Computed values

Formula  Case  Theory  Remark  Result
AlN  gallium-titanium pair (Ga(Al)–Ti(Al)), charge 0, spin 1/2, about C1 symmetry, nucleus: Ti with 4 N at 1.96 to 2.05 Å, part of the defect and with the most spin  PBEsol on HSE06 geometries  transition-metal guests' couplings missed their lab check; much of the isotropic part may be the PAW potential's error; the orbital term is left out, and may be large  isotropic hyperfine parameter a for ⁴⁷Ti 26.6 MHz
hydroxylated hexagonal La2O3(0001), with 10.0 OH per nm²  band of the bend of OH bonded to Hf and two La (the 4th highest in wavenumber of 4 such; one mode per cell) at the reacting site after the step O-HfCl3* + H2O → O-HfCl2(OH)* + HCl (earlier: HfCl4 binds at O-H and loses Cl as HCl), 1.2 nm² cell  PBEsol  such values missed their lab check in r2SCAN+rVV10; one of several forms of this termination; the product may have lower forms; less sure, as it couples to atoms that were held  harmonic vibrational wavenumber ν̃ 568 cm⁻¹
GaF₃(011̄2) (5-fold-coordinated site)  reaction Ga(OiPr)3* → Ga vacancy + Ga(OiPr)3(g) at a top Ga atom (originally bonded to 5 F), 2.01 nm² slab cell  rev-vdW-DF2//r2SCAN+rVV10  not checked against measurements; a state is an ion pair, not a neutral adsorbed molecule; a state may be metastable  desorption energy of the volatile etch product 3.98 eV
amorphous oxide of In and Ga in the atomic ratio 1:1  O atom (bonded to 2 In and 1 Ga; 3.89 Å from the defect) at an O vacancy (charge +2; the missing O was bonded to 1 In and 2 Ga; nearest metals Ga at 1.9 Å, Ga at 2.1 Å, In at 2.4 Å, In at 3.4 Å and In at 3.6 Å)  HSE06 on r2SCAN geometries  such values missed their lab check; a learned potential made the glass; the sign means little, as η is near 1  nuclear quadrupole coupling constant C_Q of ¹⁷O 4.78 MHz
non-crystalline SiOCN with 11 atom % H (represented by Si₄₀O₄₀N₁₈C₁₀H₁₄)  reaction Si-C + HCl → Si-Cl + H-C of one molecule with one Si-C bond, lowest value found among bonds of this type  r2SCAN on r2SCAN+rVV10 geometries  barely checked against measurements; the glass is a bond-switching model; probably about 0.2 eV too low, to judge by coupled cluster on molecules; includes a lasting rearrangement of the glass; a higher saddle may lie on the way  transition state energy ETS (referenced to the free gas and pristine glass) 0.98 eV
Au diffusion along the Σ5 (210)[001] symmetric tilt grain boundary in fcc Rh  -  RPBE  the same calculation in r2SCAN missed its lab check  E_seg relative to the most stable bulk Rh site (negative = bound) -0.72 eV
bare bixbyite In2O3(111)  Cl atom (in Cl3Hf; bonded to Hf) of reacted HfCl4 (split into Cl3Hf (on In and O) and Cl (on In)), coverage 0.56 per nm²  r2SCAN ΔSCF on r2SCAN+rVV10 geometries  not checked against measurements; other products may be lower  Cl 2p3/2 BE shift (reference: Cl attached to Hf in HfCl₄ vapor) -2.48 eV; initial-state contribution to the Cl 2p3/2 core-level shift relative to Cl bonded to Hf in gas-phase HfCl₄ -1.34 eV; final-state contribution to the Cl 2p3/2 core-level shift relative to Cl bonded to Hf in gas-phase HfCl₄ -1.14 eV
am-InGaZnO₄  O atom (bonded to 1 In and 2 Ga; 2.67 Å from the defect) at an O vacancy (charge +2; the missing O was bonded to 2 In and 2 Ga; nearest metals In at 2.2 Å, Ga at 2.3 Å, Ga at 2.4 Å, In at 2.7 Å and Ga at 3.3 Å)  LAK on r2SCAN geometries  such values missed their lab check; a learned potential made the glass  nuclear quadrupole coupling constant C_Q of ¹⁷O -4.58 MHz